ordered Sn₀.₅Si₄.₅C (Cm, No. 8), -3% strain along [010], no Poisson relaxation by PET-OMat-S (machine-learned potential) -> strain energy 8.046 meV atom⁻¹, applied uniaxial stress (σ > 0 for tension) -4.941 GPa
Cu2S (Fm-3m) by GGA-PBE -> bulk elastic modulus 97 GPa
Na₃HF₂ (C2/m, No. 12) by GGA-PBE -> minimum first-shell distance around F 2.343 Å, longest center-to-vertex distance in the F coordination polyhedron 2.373 Å
rock salt SnTe (Fm3̄m, No. 225) by GGA-PBEsol -> density 6.615 g/cm^3, mean distance to the closest neighbouring atom 3.139 Å, a-axis length 6.277 Å, average distance from the Sn site to its 6 nearest neighbors 3.139 Å; vs measured: density 6.445 g/cm³ (single crystal, 300 K), a = 6.33 Å
Cu₂NiSn (Pm, No. 6) by r²SCAN -> N(E) within ~0.2 eV of E_F 0.424 states/eV per atom
Ga₅P₂As₂Sb (R3m, No. 160), (101̄0) biaxial strain, ε = -0.8% by GGA-PBE -> strain energy 1.166 meV atom⁻¹, mean in-plane normal stress in the tension-positive convention -0.988 GPa
Hf2Zr3O10 (I4/mmm) by r²SCAN (remark: doubtful) -> orientationally averaged effective hole mass (harmonic average) 0.747 m_0
Mn₂AlSb (P2₁, No. 4) by PET-OMat-S (machine-learned potential) -> volume 15.6 Å³ per atom
ordered In₀.₅Al₀.₅P (R3m, No. 160), uniaxial strain ∥ [112̄0]: +2.4% by SevenNet-l3i5 (machine-learned potential) -> volume 23.8 Å³ per atom
4H-SiC by HSE -> theoretical direct band gap 4.417 eV; vs measured: SiC (cubic, F-43m): smallest direct gap 6.0 eV (300 K)
GeBiGaSe₄ (I4̄m2, No. 119) by GGA-PBEsol -> N(E) within ~0.2 eV of E_F 0.162 states/eV per atom
half-Heusler ZrCoSb (F-43m) by WC -> theoretical direct band gap 1.776 eV